First-principles data

* cubic yttrium oxide [#206], substitutional Si on the Y site neighboring substitutional Al on the Y site, charge 0, spin 1/2, on the Y site with 6 O at a mean 2.28 Å and the Y site with 6 O at a mean 2.28 Å, about C1 symmetry, nucleus: Y with 6 O at 2.22 to 2.79 Å, 3.91 Å from the atom with the most spin: PBEsol on HSE06 geometries (remark: hardly checked against measurements for such a metal; this charge is never the stable one; the orbital term is left out, and may be large; the isotropic part lacks core polarization) isotropic ⁸⁹Y hyperfine coupling a -66.1 MHz, axial ⁸⁹Y hyperfine coupling b (A∥ = a + 2b) -4.39 MHz